DFT results

compound & space group & functional & result \\
\hline
Sb2CNS3F11 & P-1 & r²SCAN+rVV10 & average net Bader charge per Sb atom 3.39 e; average net Bader charge per C atom 0.65 e; average net Bader charge per N atom -1.37 e; average net Bader charge per S atom 0.57 e; average net Bader charge per F atom -0.70 e \\
Hg1 K6 Se4 & P6$_{3}$mc, #186 & r²SCAN+rVV10 & average net Bader charge per K atom 0.78 e; average net Bader charge per Hg atom 0.27 e; average net Bader charge per Se atom -1.24 e \\